First-principles data

Q: What does rev-vdW-DF2 give for the band of the O-H stretch of weakly hydrogen-bonded OH bonded to Si (the lower in wavenumber of 2 such; 2 modes per cell) at the reacting site before the step Mo(CO)6 → Mo(CO)5* + CO on Q³ α-cristobalite SiO2(101) surface (4.9 SiOH nm⁻²) (computational cell 1.6 nm² in area) (remark: not checked against measurements)?
A: The absolute IR intensity A per cell (E-field perpendicular to the surface) is 32 km/mol.